compound; symmetry; case; method; remark; E_surf [J m⁻²]
tetragonal MnAlSi (100); P4/nmm; 9.5 Å film; HSE06; doubtful: it includes the strain energy of another functional's geometry; 1.40
ReSeTe; F-43m; (001) surface, 15.3 Å film; HISS+SOC; doubtful: it includes the strain energy of another functional's geometry; 0.65
CoNiCu3; R3m; (11-20) surface, 6.2 Å film; MACE-MPA-0 (machine-learned potential); -; 1.90
orthorhombic NbPtGe (001); Pnma; 11.2 Å film; HSE06; doubtful: it includes the strain energy of another functional's geometry; 2.01
tetragonal BaPtGa₃ (100); I4mm; 13.4 Å film; optB88-vdW; doubtful: it includes the strain energy of another functional's geometry; 0.89
RhCu5; P4/mmm; (110) surface, 11.0 Å film; HSE06; doubtful: it includes the strain energy of another functional's geometry; 1.57
Mg2Zn3Ga4; Fmmm; (110) surface, 4.4 Å film; HSE06; doubtful: it includes the strain energy of another functional's geometry; 0.66
Cu8Al; I4/mmm; (110) surface, 10.8 Å film; HSE06; doubtful: it includes the strain energy of another functional's geometry; 1.47
rhombohedral SnZrBr₆ (11-20); R-3; 17.1 Å film; PBEsol; -; 0.17
Au3Ag3In2; P3m1; (11-20) surface, 7.4 Å film; PBEsol; -; 0.74
Hf6Si2P; P-62m; (10-10) surface, 18.6 Å film; r2SCAN+SOC; doubtful: it includes the strain energy of another functional's geometry; 2.32
monoclinic CsAuTe₂Se (100); C2/c; 9.7 Å film; LDA; doubtful: it includes the strain energy of another functional's geometry; 0.25
hexagonal InBiO₂ (10-10); P6₃/mmc; 11.6 Å film; r2SCAN+D3(BJ); doubtful: it includes the strain energy of another functional's geometry; 0.85
ThCr2Si2-type BaRh₂As₂ (101); -; 3.8 Å film; WC; doubtful: it includes the strain energy of another functional's geometry; 1.16
orthorhombic YCoSn (100); Pnma; 3.6 Å film; PBEsol; -; 1.32
cubic CaMnF₆ (001); Fm-3m; 8.1 Å film; PBEsol+U; doubtful: it includes the strain energy of another functional's geometry; 0.32
monoclinic TlHfS₂Cl (001); P2₁/m; 8.4 Å film; LDA; doubtful: it includes the strain energy of another functional's geometry; 0.17
orthorhombic InAl₂NP₂ (100); Imm2; 3.8 Å film; PBEsol; -; 0.75
tetragonal WCo₂Al (110); P4/mmm; 9.6 Å film; r2SCAN+rVV10; -; 3.36
tetragonal MgSc₂Pd₃ (101); P4/mmm; 9.3 Å film; PBEsol; -; 1.72
monoclinic Co₂PtNi₈ (100); C2/m; 6.1 Å film; EAM (force field); -; 2.23
tetragonal CaTaIr (100); P4/nmm; 4.5 Å film; r2SCAN; -; 1.50
monoclinic RuCo₂Ni₂ (100); C2/m; 10.8 Å film; SevenNet-l3i5 (machine-learned potential); -; 2.34
Pt8Ni; I4/mmm; (100) surface, 8.2 Å film; r2SCAN; doubtful; 2.21
tetragonal ordered PbSe₀.₈Te₀.₂ (100); I4/mmm; 8.7 Å film; PBEsol; -; 0.33
tetragonal ordered Mg₀.₅Zn₀.₅Pd (110); P4/mmm; 4.2 Å film; PET-OMAD-S (machine-learned potential); -; 1.30
monoclinic CoCu₂ (110); P2/m; 8.5 Å film; PET-OMat-S (machine-learned potential); -; 1.94
tetragonal Hf₅TaFe₄ (110); P4/mmm; 8.8 Å film; optB88-vdW; doubtful: it includes the strain energy of another functional's geometry; 2.38
tetragonal NiFe (100); P4/nmm; 6.1 Å film; EAM (force field); -; 1.97
trigonal RbGaPH (11-20); P3m1; 3.9 Å film; MS1; doubtful: it includes the strain energy of another functional's geometry; 0.34
orthorhombic Pd₃Te₂ (100); Cmcm; 7.8 Å film; BEEF-vdW; doubtful: it includes the strain energy of another functional's geometry; 0.57
TaAu2Cu; P4mm; (110) surface, 4.1 Å film; HSE06; doubtful: it includes the strain energy of another functional's geometry; 1.55